Simulation summary

HSE gives LuAM (LuAM) an average volume per atom of 13.0 Å^3/atom.

r²SCANh predicts that AgGaTeS (Cc, #9) has an average volume per atom of 25.7 Å^3/atom.

r²SCAN gives La4Cu (I4/m) an average volume per atom of 32.7 Å^3/atom.

r²SCAN gives BaCuGa (P2₁3, #198) an average volume per atom of 25.6 Å^3/atom.

r²SCAN+rVV10 gives Cu₂ZrTe₃ (C2/m, #12) an average volume per atom of 24.8 Å^3/atom.

rev-vdW-DF2 gives Ba₃PbCl₄F₄ (P4mm, #99) an average volume per atom of 22.4 Å^3/atom.

r²SCAN+U predicts that magnesium iodate (P2₁, #4) has an average volume per atom of 14.9 Å^3/atom.

r²SCAN+rVV10 predicts that NaBiTe₂ (I4₁/amd, #141) has an average volume per atom of 31.8 Å^3/atom.

r²SCAN predicts that PaSc3Pd12 (Im-3m) has an average volume per atom of 16.1 Å^3/atom.

r²SCAN predicts that TmTa₂Fe₉ (R3̄m, #166) has an average volume per atom of 13.7 Å^3/atom.

HSE gives BaGe7N10 (Pc) an average volume per atom of 13.9 Å^3/atom.

r²SCAN predicts that ScAgAl2 (Pnma) has an average volume per atom of 17.9 Å^3/atom.